DFT results

## w-Al0.86Sc0.14N(0001) capacitor (Ta(111) electrodes, shorted, V = 0), 8 cation planes thick, ordered alloy with zigzag chains of the rarer cation, bcc Ta strained to fit the film, abrupt single-domain model, at the interface that the polarization points toward
r²SCAN+rVV10 results
remark: not checked against measurements; an electrode reconstructed
N(film)–Ta(electrode) contacts per unit interface area: 4.9 per nm²
minimum distance between N in the film and Ta in the electrode: 2.46 angstrom
average length of interfacial contacts between N atoms of the film and Ta atoms of the electrode: 2.47 angstrom
Al(film)–Ta(electrode) contacts per unit interface area: 24.6 per nm²
minimum distance between Al in the film and Ta in the electrode: 2.64 angstrom
average length of interfacial contacts between Al atoms of the film and Ta atoms of the electrode: 2.91 angstrom